Compound	Symmetry	System	Method	Remark	Result
monoclinic ordered In0.25Al0.75As	P2/m, No. 10	at p = 7.5 GPa	DFT-r2SCAN	-	longest As bond length in the first coordination shell 2.746 Å; relative volume change -7.211 %
monoclinic Zr4Nb2CN5	Pm, No. 6	-1% biaxial strain parallel to (100)	DFT-PBE	-	density of states within about 0.4 eV of the Fermi energy 0.331 states/eV per atom
monoclinic ZrPtAs2Cl2	P2/m, No. 10	at p = 3 GPa	r²SCAN+D3(BJ)	-	longest Cl bond length in the first coordination shell 2.539 Å; relative volume change -5.251 %
NiAgSn8	C222	-	SevenNet-l3i5 (machine-learned potential)	-	bulk modulus K 42 GPa
Sn3SSe2	P-3m1	on the lattice of Pb3SSe2	DFT-PBEsol	-	mean nearest-neighbour distance 2.983 Å; average first-shell bond length around the Sn site 3.327 Å
InTeI	-	nanosheet	DFT-PBE	-	theoretical bandgap 1.97 eV
tetragonal Pb3Ti2SnO9	P4/mmm, No. 123	at p = 3 GPa	DFT-HSE06	-	theoretical direct gap E_g,dir 2.937 eV
antiperovskite MgCNi3	-	+1.6% [001] uniaxial strain	DFT-PBE	-	cell volume per atom 11.2 Å^3/atom
rhombohedral Ti5C2N3	R-3m, No. 166	-	DFT-PBE	-	cell volume per atom 9.8 Å^3/atom
Ba4Ti2PtO10	Cmce	+3% uniaxial strain along [010]	DFT-PBE	doubtful	hole effective mass (harmonic mean over directions) 2.404 m_e
monoclinic LuScSi2O7	C2/m, No. 12	C2-ordered, unlike-pair fraction 67%	SevenNet-0 (machine-learned potential)	-	E_f -3.26 eV atom⁻¹
La2ScAlO6	I4/m	+2% uniaxial strain along [100]	MACE-MPA-0+D3(BJ) (machine-learned potential)	-	strain energy 3.428 meV atom⁻¹; uniaxial stress (tension positive) 4.544 GPa
rhombohedral ordered NiGe0.25Si0.75	R3, No. 146	-	DFT-PBEsol	-	density of states within about 0.2 eV of the Fermi energy 0.340 states/eV per atom
CsCl-type CsAu	Pm-3m, No. 221	-2.4% [001] uniaxial strain	DFT-PBE	-	m_e* 0.27 m_e
rhombohedral Cd2Zn3Se3Te2	R3m, No. 160	-	MACE-MPA-0 (machine-learned potential)	-	E_f -0.57 eV atom⁻¹
triclinic TaNbV2O8	P-1, No. 2	(001)-layered antiferromagnetic order	DFT-PBE	-	density of states within about 0.4 eV of the Fermi energy 0.499 states/eV per atom; largest single-site spin moment (m_max) 1.582 μ_B; relative energy vs. FM start 122.1 meV per V atom